With the study of adsorption in HSE06 (starting from r2SCAN's structures), we obtain for the (10-1) surface of SrCa3GeSi (P21/m) a HSE06 adsorption energy of S of -2.50 eV.
With the study of adsorption in HSE06 (starting from r2SCAN's structures), we obtain for L12 Cu₃Al(111) a HSE06 adsorption energy of S of -1.15 eV.